YNaTe₄O₁₀ [No. 133] by HSE06+D3 -> calculated band-gap energy 4.57 eV
eta-carbide-type Ni₂Ti₄O by B3LYP -> spin moment per Ti atom 0.56 Bohr magnetons, spin moment per Ni atom 0.51 Bohr magnetons